First-principles data

Formula & Space group & Method & Result \\
\hline
Au$_6$Zn$_5$ & Immm & r2SCAN & ε″ (interband, 0.5 eV) 97; ε″ (interband, 0.75 eV) 62; ε″ (interband, 1 eV) 41; ε″ (interband, 1.25 eV) 22; ε″ (interband, 1.5 eV) 13; ε″ (interband, 2 eV) 7.5 \\
Ca$_2$Pt$_4$InAl$_3$ & P$\bar{4}$m2 & r2SCAN & nearest-neighbour bond length d(Pt–Al) 2.44 angstrom; nearest-neighbour bond length d(Pt–In) 2.64 angstrom; nearest-neighbour bond length d(Ca–Pt) 3.28 angstrom \\
Sc$_3$Zr$_2$N$_4$ & R$\bar{3}$m & r2SCAN & C$_{11}$ 380 GPa; C$_{12}$ 93.3 GPa; C$_{13}$ 72.6 GPa; C$_{33}$ 306 GPa; C$_{44}$ 49.2 GPa; C$_{14}$ -12.3 GPa \\
ScTaIr6 & P4/mmm & r2SCAN & wavelength of the dip in R(λ) 690 nm; reflectance at the dip minimum 48 % \\
Ni$_2$Fe$_3$Sn(PO$_4$)$_6$ & R3 & r2SCAN+U & C$_{15}$ 1.7 GPa \\
Ti$_6$Ga$_3$Al & P2$_1$/m & r2SCAN & net magnetic moment μ 0.01 Bohr magnetons per atom \\
Tl2PdBr3Cl & Amm2 & r2SCAN+rVV10 & nearest-neighbour bond length d(Pd–Cl) 2.33 angstrom; nearest-neighbour bond length d(Pd–Br) 2.44 angstrom; nearest-neighbour bond length d(Tl–Cl) 3.24 angstrom \\
Zr$_5$N$_6$ & C2/m & r2SCAN & average Bader volume per Zr atom 11.1 Å^3; average Bader volume per N atom 14.4 Å^3 \\